Crystal	Symmetry	Method	Remark	Formation energy [eV/atom]	lab value
monoclinic Ga2SeS	Cm	LDA	doubtful: it includes the strain energy of another functional's geometry	-0.59	-
tetragonal ScCuAg	I4mm	HSE06	-	-0.27	-
orthorhombic V5Fe	Cmmm	RPA@r²SCAN	-	-0.11	-
orthorhombic RbLi5H4At2	C222	r2SCAN	-	-0.62	-
cubic Au3N	Pm-3m	LDA	-	0.86	-
monoclinic Cd3AsBr2Cl	Pm	PBEsol	-	-0.66	-
InAu5Al	P4/mmm	PBEsol	-	-0.22	-
rhombohedral Ti4Rh	R-3m	HSE06	doubtful: it includes the strain energy of another functional's geometry	-0.43	-
monoclinic TaP2	C2/m	LDA	doubtful: it includes the strain energy of another functional's geometry	-0.77	-
Sc2O3	P63/mmc	RPA@r²SCAN	-	-3.73	Sc2O3 (Ia-3): formation enthalpy = -1906.7 kJ/mol (298 K)
tetragonal Al4SbPBi2	I-4	r2SCAN	-	-0.22	-
rhombohedral YPdAu4	R3m	r²SCAN-L	doubtful: it includes the strain energy of another functional's geometry	-0.51	-
rhombohedral K5NCl2	R-3m	vdW-DF3-opt2	-	-0.87	-
triclinic P8SeS3	P1	r²SCAN+D3(BJ)	-	-0.05	-
cubic YInF6	Fm-3m	PET-MAD-S 1.6 (machine-learned potential)	-	-3.61	-
rhombohedral NaAg2InCl6	R3	optB88-vdW	doubtful: it includes the strain energy of another functional's geometry	-1.17	-
trigonal Sn2CGe	P3m1	r2SCAN	-	0.64	-
orthorhombic Hf6Sc2In	Immm	HSE06	-	-0.02	-
orthorhombic ZrIBr2	Ama2	HSE06+D3(BJ)	-	-1.65	-
monoclinic Mg2Sn2Se3Te	Cm	PET-OMAD-S (machine-learned potential)	-	-0.74	-
rhombohedral Sc2PbSnO6	R3	LDA	-	-2.80	-
Ag3BiS4	I-42m	LDA	doubtful: it includes the strain energy of another functional's geometry	-0.07	-
rhombohedral Cs2AgI	R3m	r2SCAN	-	-0.85	-
tetragonal InScAl2Sb4	I-4	PBEsol	-	-0.14	-
vacancy-ordered double perovskite Cs2TiBr6	-	LDA	doubtful: it includes the strain energy of another functional's geometry	-1.83	formation enthalpy = -1553 kJ/mol
Mg2GeSiSb4	I-4	LDA	doubtful: it includes the strain energy of another functional's geometry	-0.04	-
monoclinic Lu4Te5S	Pm	vdW-DF2	-	-1.44	-
rhombohedral Sr2BiSbO6	R-3	LDA	-	-2.38	-
rhombohedral YScIn2N4	R3m	PBEsol	-	-0.91	-
tetragonal Pb2Ag2SeTeF2	P4mm	optB88-vdW	doubtful: it includes the strain energy of another functional's geometry	-1.10	-
rhombohedral BaAgZnIn	R3m	PET-OMAD-S (machine-learned potential)	-	-0.23	-
orthorhombic Cs2PdTe2	Immm	WC	-	-0.83	-